H-covered 4H-SiC(000-1) surface with steps one bilayer high, reaction SiH4(g) + H* → SiH3* + H2(g) (exchange with a surface group; the molecule's Si atom gives one of its own H atoms to the leaving group, and takes the surface's) at a surface Si atom at a step's edge, periodic surface cell, 2.62 nm² by ωB97M-V//r2SCAN+rVV10 (remark: not checked against measurements) => E_a from the adsorbed state 2.48 eV, saddle-point energy relative to the separated reactants 2.22 eV, reverse reaction barrier relative to the adsorbed product state 2.00 eV, max(E_j − E_i) over all states i and later states j of the reaction path, including the desorbed state 2.48 eV
hydroxylated monoclinic ZrO2(-111), with 4.5 bridging OH per nm², etch step HF(g) → F (on 1 Zr) + H (on 1 O) (HF splitting its H-F bond, starting over Zr and O), 1.33 nm² cell by r2SCAN+rVV10 (remark: not checked against measurements; no saddle was found; the barrier from the intact adsorbed state is unknown) => activation energy E_a referenced to the path's starting point 0.00 eV
low-cristobalite SiO₂(101) carrying 4.9 single silanol (≡Si–OH) sites per nm², etch step (*O)3GeF + H2O(g) → (*O)2GeF(OH) + *OH (H2O breaking the Ge-O back bond; Ge in place of the reacting Si atom), supercell cross-section 1.63 nm² by rev-vdW-DF2//r2SCAN+rVV10 (remark: r2SCAN+rVV10 missed its lab check on barriers; a higher saddle may lie on the way) => E_a (from the adsorbed state) 1.28 eV, relative TS energy (separated reactants = 0) 0.62 eV, reverse activation energy 0.65 eV
bare Mo(110), reaction MoOCl4 → MoOCl4* (between the inhibitors) at a full inhibitor layer of butanal (bound by butanal → C4H7O* + ½ H2; 5.9 per nm²), less one molecule per cell,, 1.54 nm² cell by rev-vdW-DF2//r2SCAN+rVV10 (remark: not checked against measurements; the adsorbed precursor is ionized, so this holds only at about one per cell; the top may be a constrained point on the way into the layer) => activation barrier relative to the adsorbed state 0.79 eV
a-Al₂O₃ (7.2 OH/nm²), reaction AlMe3 → AlMe2* + Me* (AlMe3 = trimethylaluminium), simulation cell cross-section 1.11 nm² by HSE06-D3(BJ)//r2SCAN+rVV10 (remark: r2SCAN+rVV10 missed its lab check on barriers; includes a surface proton's move; one patch of a glass that a learned potential made; other bonds change too; the slab has a lower form) => activation barrier relative to the adsorbed state 0.61 eV
amorphous Ta2O5 with 4.7 OH per nm², reaction C4H12NOSi* + H* → C4H13NOSi at a full inhibitor layer of bis(dimethylamino)dimethylsilane (bound by SiMe2(NMe2)2 + H* → SiC4H12N* + C2H7N; 3.1 per nm²), 1.27 nm² cell by ωB97M-V//r2SCAN+rVV10 (remark: r2SCAN+rVV10 missed its lab check on layers' densities and losses; one patch of a glass that a learned potential made; the slab has a lower form) => activation energy 0.57 eV, heat of reaction at the DFT energy level (ΔE), to adsorbed products 0.52 eV, reaction energy with products at infinite separation 2.36 eV, desorption energy of the gaseous by-product 1.84 eV
β-Si3N4(0001) with 6.0 OH and 6.0 NH per nm², carrying the product of O-H* + Ru(tmm)(CO)3 → O-Ru(CO)3(tmm·H)*, reaction Ru(CO)3(tmm·H)* + H2 → Ru(CO)2(tmm·H)(H2)* + CO, simulation cell cross-section 1.50 nm² by r2SCAN+rVV10 (remark: not checked against measurements; a lower path may exist; the ligand could probably leave far faster unaided; the slab has a lower form) => activation barrier relative to the adsorbed state 1.19 eV, E_TS − E(separated reactants) 1.11 eV
(2×1) Si(100) with H on every dimer atom, one each, etch step (*Ge)(*Si)(*SiH)SiH + H(g) → (*Ge)(*SiH)SiH2 + *Si• (H• breaking the Si-Si back bond; Ge in place of one of the site's Si neighbours), 1.18 nm^2 surface supercell by r2SCAN+rVV10 (remark: this method missed its lab check on barriers; no saddle was found; semilocal DFT tends to lower or remove radicals' barriers) => energy barrier from the start of the reaction path 0.00 eV
H-terminated Ge(110) except at the reaction site, reaction P(SiH3)3(g) → P(SiH3)2* + SiH3* (dissociative adsorption) at two bonded surface atoms (bare Ge and bare Ge), periodic surface cell, 1.36 nm² by RPBE//r2SCAN+rVV10 (remark: r2SCAN+rVV10 missed its lab check on barriers) => E_a from the adsorbed state 0.40 eV, saddle-point energy relative to the separated reactants 0.61 eV, reverse activation energy 0.71 eV, E_a,overall (largest energy increase from any state to a later one) 0.61 eV
clean GaAs(001) beta2(2x4), reaction SiH4(g) → SiH3* + H* (dissociative adsorption) at the two atoms of one dimer (bare As and bare As), for a top dimer in a 2.55 nm² periodic cell by RPBE//r2SCAN+rVV10 (remark: r2SCAN+rVV10 missed its lab check on barriers; a lower path may exist) => E_a from the adsorbed state 1.85 eV, saddle-point energy relative to the separated reactants 2.01 eV, reverse activation energy 1.14 eV, E_a,overall (largest energy increase from any state to a later one) 2.01 eV
dimerized Si₀.₅Ge₀.₅(100)-(2×1) with all dimer atoms singly capped by hydrogen, etch step (*Ge)(*Si)Si(OH)2 + H2O(g) → (*Ge)Si(OH)3 + *SiH (H2O breaking the Si-Si back bond; once the site has reacted with 1 H2O), at the Si that starts bonded to O at 1.64, O at 1.65, Si at 2.36 and Ge at 2.41 Å, whose 2.36 Å bond breaks, 1.22 nm² cell by RPBE//r2SCAN+rVV10 (remark: r2SCAN+rVV10 missed its lab check on barriers; one random arrangement of the alloy) => E_a (from the adsorbed state) 1.46 eV, relative TS energy (separated reactants = 0) 1.27 eV, reverse activation energy 1.67 eV
a-TiO₂ (4.1 OH/nm²), reaction SiMe3(NMe2) → SiMe3* + NMe2* (SiMe3(NMe2) = (dimethylamino)trimethylsilane), simulation cell cross-section 1.46 nm² by rev-vdW-DF2//r2SCAN+rVV10 (remark: r2SCAN+rVV10 missed its lab check on barriers; one patch of a glass that a learned potential made) => activation barrier relative to the adsorbed state 0.88 eV, E_TS − E(separated reactants) -0.11 eV